formula, space group, system, functional, result, experiment
AgNi4O8, I4/m, -, r2SCAN meta-GGA, net spin moment 0.08 Bohr magnetons per atom, -
Ag1 Cs2 S4 V1(011) surface, "Fddd, No. 70", -, r2SCAN+rVV10, γ_surf 0.15 J m-2, -
Fe3Zn, P42/mcm, "double counting: fixed, kelvin: 600", r2SCAN+DMFT at 600 K with a fixed double counting, "spectral weight on magnetic ions normalised to the total at the poorer edge of the DMFT energy gap, assigned 0 if there is no gap or a broad band sets it 0.00 %", -
BeMoN2, P63mc, (10-10) surface, r2SCAN meta-GGA, ionization potential 3.91 eV, -
vanadyl molybdate, "Pnma, No. 62", -, HSE06 hybrid DFT, calculated smallest direct gap 1.63 eV, "VMoO5 (P4/n): optical gap 0.9 eV (direct allowed plot, lower of two edges, photoacoustic spectroscopy)"
Al3 Cu2 Mg1 P1 S5, "R3m, No. 160", -, r2SCAN meta-GGA, density 3.13 g/cm^3; decomposition energy ΔEd (compound minus competing phases) 130 meV/atom; cohesive energy 4.13 eV atom⁻¹; DOS at the Fermi level 0.12 per eV per atom, -
AgAl3AsPS2, Pmc21, carriers: holes, "HSE06 with spin-orbit coupling where it matters, averaged at 300 K, over all directions", average hole effective mass (HSE06) 0.51 m_0, -
In2 O7 Sn2, "Fd-3m, No. 227", -, r2SCAN meta-GGA, density 7.17 g/cm^3; decomposition energy ΔEd (compound minus competing phases) 100 meV/atom; cohesive energy 4.60 eV atom⁻¹, -
Li1 Ni4 O8, "C2/m, No. 12", -, r2SCAN+U, shear modulus μ 46 GPa; elastic modulus (E) 115 GPa, -
Ag2 Se3 Si1, "Cmc21, No. 36", interstitial H atom, "r2SCAN+rVV10, against HSE06's band edges", "EC − ED 0.76 eV; acceptor ionization energy 0.72 eV; min(ET − EV, EC − ET) for the deepest defect level 0.72 eV", -
F36 Ga8 Gd1 In3, "P321, No. 150", -, r2SCAN meta-GGA, density 4.71 g/cm^3; decomposition energy ΔEd (compound minus competing phases) 33 meV/atom; cohesive energy 4.34 eV atom⁻¹, -
Al6 Co8 Lu1 Y9(103) surface, "Pm, No. 6", -, r2SCAN meta-GGA, γ_surf 1.24 J m-2, -